Calculated properties

1. zinc nickel hydride (ZnNiH<sub>3</sub>) (Pm-3m): DFT-r2SCAN density 5.978 g/cm^3, ⟨d<sub>NN</sub>⟩ 1.776 Å, a 3.281 Å, average of the 12 shortest interatomic distances from the Zn site 2.320 Å